First-principles data

rev-vdW-DF2//r2SCAN+rVV10 gives the etch step (*N)2(*NH)Si(NH2) + HF(g) + H2O(g) → (*N)2(*NH)SiF + H2O(g) + NH3(g) (HF replacing NH2, with H2O as the proton's relay) on β-Si3N4 (0001) slab with 6.0 surface NH2 and 6.0 surface NH per square nanometer (A = 1.50 nm² per surface cell) (remark: not checked against measurements) an E_ads of both molecules together before reaction (negative if bound) of -1.36 eV, a reaction energy at infinite separation of both reactants and products of -0.95 eV, an energy of the adsorbed product state with respect to the separated reactants of -1.75 eV and an energy to desorb both gaseous products of 0.81 eV. r2SCAN+rVV10 predicts that the etch step *ZnF2 + *O + HF(g) + H2O(g) → *ZnF2-F + *O-H + H2O(g), where F is shared with Zn and Zn (HF splitting its H-F bond over ZnF2 and O, with H2O as the proton's relay) on fluorinated wurtzite ZnO(0001), with 5.6 bridging F per nm² (A = 1.08 nm² per surface cell) (remark: not checked against measurements; the polar slab has an unscreened field) has an E_ads of both molecules together before reaction (negative if bound) of -2.18 eV and a best-site net reaction energy including product desorption, relative to the separated reactants of -1.03 eV. rev-vdW-DF2//r2SCAN+rVV10 predicts that the etch step (*NH)2(*O)SiF + HF(g) + H2O(g) → (*NH)(*O)SiF2 + *NH2 + H2O(g) (HF breaking the Si-N back bond, with H2O as the proton's relay) on amorphous Si2N2O surface bearing 1.7 NH2 groups, 3.4 OH groups and 3.4 NH groups per square nanometer (reactant geometry at the Si center: r(Si-F) = 1.59 Å, r(Si-O) = 1.64 Å, r(Si-N) = 1.69, 1.71 Å, the 1.71 Å bond dissociates, in-plane cell area 1.18 nm²) (remark: not checked against measurements; a proton is already shared or passed in the adsorbed state; one patch of a glass that a learned potential made; one site of one small amorphous model; the surface is metastable, as it has a lower form) has an energy of co-adsorption of both molecules prior to reaction (exothermic negative) of -1.58 eV. r2SCAN+rVV10 gives the etch step (*O)SiF3 + HF(g) + H2O(g) → *OH + H2O(g) + SiF4(g) (HF breaking the last Si-O back bond, with H2O as the proton's relay; once the site has reacted with 2 HF) on α-cristobalite SiO2(101) surface with 4.9 NH2 groups per nm² (1.63 nm² slab model) (remark: not checked against measurements; a proton is already shared or passed in the adsorbed state; the surface is metastable, as it has a lower form) an energy of co-adsorption of both molecules prior to reaction (exothermic negative) of -1.34 eV. HSE06-D3(BJ)//r2SCAN+rVV10 predicts that the etch step (*Ge)2(*GeH)Ge(SH) + HF(g) + HF(g) → (*Ge)(*GeH)GeF(SH) + *GeH + HF(g) (HF breaking the Ge-Ge back bond, with a second HF as the proton's relay) on Ge(100)-(2×1), with one SH and one H on each dimer, and every SH on the same side of the row (at a site where one Ge atom starts bonded to S at 2.26, Ge at 2.45, Ge at 2.46, Ge at 2.50 Å, 1.28 nm² cell) (remark: not checked against measurements) has an E_ads of both molecules together before reaction (negative if bound) of -0.86 eV, a reaction energy at infinite separation of both reactants and products of 0.68 eV, a best-site net reaction energy including product desorption, relative to the separated reactants of 0.38 eV and an energy of the adsorbed product state with respect to the separated reactants of 0.25 eV. HSE06-D3(BJ)//r2SCAN+rVV10 predicts that the etch step (*Si)(*SiH)Si(OH)2 + H2O(g) + NH3(g) → (*Si)Si(OH)3 + *SiH2 + NH3(g) (H2O breaking the Si-Si chain bond, with NH3 as the proton's relay; once the site has reacted with 1 H2O) on H-Si(110) surface with each top Si atom singly terminated (1.25 nm² slab model) (remark: not checked against measurements) has an energy of co-adsorption of both molecules prior to reaction (exothermic negative) of -0.97 eV. RPBE//r2SCAN+rVV10 gives the etch step (*Ge)2(*GeH)Si(OH) + HF(g) + HF(g) → (*Ge)2(*GeH)SiF + HF(g) + H2O(g) (HF replacing OH, with a second HF as the proton's relay) on Si0.5Ge0.5(100), with OH on each dimer's Si and H on its Ge, on alternate sides of the row (at the Si that starts bonded to O at 1.66, Ge at 2.39, Ge at 2.39 and Ge at 2.46 Å, whose 1.66 Å bond breaks, 1.22 nm² cell) (remark: not checked against measurements; one random arrangement of the alloy) an energy of co-adsorption of both molecules prior to reaction (exothermic negative) of -0.66 eV.